According to HISS, Mn3Cu3Se8 in R-3m (spins up-up-down) has a net magnetic moment of 0.10 μB/atom.

According to DFT (LDA), TiVIr6 in No. 187 (at p = 5 GPa) has a density of states within about 0.2 eV of the Fermi level of 0.621 states/eV per atom.

At the DFT-HSE06 level, Ga4B3As7 in No. 160 (under biaxial strain of -1% in the (0001) plane) shows a computed smallest direct gap of 1.147 eV, an energy relative to the unstrained cell of 2.477 meV/atom and a mean in-plane stress, positive in tension of -2.150 GPa.

At the DFT-PBEsol level, Fe7Co in R-3m (remark: without LO-TO splitting) shows a highest zone-center phonon frequency of 303 cm-1.

According to PET-MAD-S 1.6 (machine-learned potential), Ag2CdSiS3Te in Cm has a shear modulus (Hill average) of 16.18 GPa, a Young's modulus (Hill average) of 43.86 GPa, a Poisson's ratio (Hill average) of 0.356, a longitudinal speed of sound in a polycrystal of 3.801 km/s, a transverse speed of sound in a polycrystal of 1.799 km/s and an elastic Debye temperature of 208.7 K.

According to DFT-PBEsol, LaLuO3 in No. 62 (under biaxial strain of -3.6% in the (100) plane) has a volume of 13.8 Å³/atom.

At the mBEEF level, TaGe in No. 65 shows a volume of 18.3 Å³/atom.

According to SevenNet-l3i5 (machine-learned potential), Ta2Mo5 in I4/mmm has a shear modulus (Hill average) of 48.08 GPa, a Young's modulus (Hill average) of 135.5 GPa, an elastic constant C11 of 326.9 GPa, an elastic constant C12 of 212.2 GPa, an elastic constant C13 of 210.0 GPa and an elastic constant C33 of 312.3 GPa.